1. LiBaGaP2 [C2/m]: PBEsol hole effective mass (harmonic mean over directions) 0.317 m_e, Hill-averaged shear modulus GH 30.85 GPa, E_Hill 76.51 GPa, Voigt-Reuss-Hill Poisson ratio ν_VRH 0.240, longitudinal sound speed in the polycrystalline material 4.593 km/s
2. ordered Sn0.25Si0.75O2 [P3, No. 143]: r²SCAN-L (remark: doubtful) hole effective mass (harmonic mean over directions) 2.455 m_e
3. mercury zinc telluride (HgZn2Te3) [Imm2, No. 44]: PBEsol hole effective mass (harmonic mean over directions) 0.105 m_e, Hill-averaged shear modulus GH 20.24 GPa, E_Hill 53.14 GPa, Voigt-Reuss-Hill Poisson ratio ν_VRH 0.313, longitudinal sound speed in the polycrystalline material 3.351 km/s
4. barium aluminum tin hydride (BaAlSnH) [P3m1, No. 156]: vdW-DF-cx hole effective mass (harmonic mean over directions) 0.211 m_e
5. MgNiO3 [R-3]: rVV10 (remark: doubtful) hole effective mass (harmonic mean over directions) 4.641 m_e
6. InAl2Ga3Se5S [Cm, No. 8]: rev-vdW-DF2 hole effective mass (harmonic mean over directions) 0.280 m_e, energy relative to the composition-weighted average of InGa5Se5S and InAl5Se5S in their Cm forms -7.718 meV per atom
7. Sr2GeS4 [Fddd, No. 70]: r2SCAN hole effective mass (harmonic mean over directions) 0.912 m_e
8. barium strontium oxide (Ba3SrO3) [R3m, No. 160]: N12 (remark: doubtful: the gap is so narrow that the bands may be inverted) hole effective mass (harmonic mean over directions) 0.795 m_e
9. Sc2SiGeO7 [Imma, No. 74]: PBEsol hole effective mass (harmonic mean over directions) 1.596 m_e
10. ordered In0.25Al0.75As0.75Sb0.25 [Cm, No. 8]: r2SCAN hole effective mass (harmonic mean over directions) 0.211 m_e
11. SnGeSe2Te2 [P1]: optB86b-vdW (remark: doubtful) hole effective mass (harmonic mean over directions) 0.310 m_e
12. CdGeBr4 [C2/m, No. 12]: N12 (remark: doubtful) hole effective mass (harmonic mean over directions) 1.399 m_e
13. strontium gallium oxide (Sr3Ga2O6) [I4/mmm, No. 139]: vdW-DF2 hole effective mass (harmonic mean over directions) 1.157 m_e
14. ordered W0.4Mo0.6S0.4Se1.6 [Cm, No. 8]: HSE12s hole effective mass (harmonic mean over directions) 0.768 m_e
15. LiBa2AgP2 [P-6m2]: N12 hole effective mass (harmonic mean over directions) 0.180 m_e
16. rubidium silver cobalt chloride (Rb2AgCoCl6) [P-3m1, No. 164]: TM (remark: doubtful) hole effective mass (harmonic mean over directions) 3.236 m_e
17. lithium iron hafnium oxide (LiFeHf2O6) [R3, No. 146]: PBEsol (remark: doubtful) hole effective mass (harmonic mean over directions) 3.211 m_e
18. cesium chromium telluride (Cs4CrTe4) [I-42m, No. 121]: GAM hole effective mass (harmonic mean over directions) 2.324 m_e, maximum site-projected spin moment 2.885 Bohr magnetons
19. spinel tritin tetranitride: GLLB-SC (remark: doubtful) hole effective mass (harmonic mean over directions) 1.340 m_e
20. boron monoselenide [Fmm2, No. 42], freestanding sheet, 1-layer: LDA hole effective mass (harmonic mean over directions) 0.216 m_e
21. La4N2SSe2 [C2/m, No. 12]: r2SCAN hole effective mass (harmonic mean over directions) 0.661 m_e
22. Ag4AlGaB2S8 [C2]: r2SCAN hole effective mass (harmonic mean over directions) 0.904 m_e, energy relative to the composition-weighted average of Ag2GaBS4 and Ag2AlBS4 in their I-4 forms -0.031 meV per atom
23. ordered Ba0.5Sr0.5PdTe [Pc, No. 7]: mBJ hole effective mass (harmonic mean over directions) 0.327 m_e
24. SrH2S2 [P-3m1, No. 164]: r²SCAN+D3(BJ) hole effective mass (harmonic mean over directions) 0.876 m_e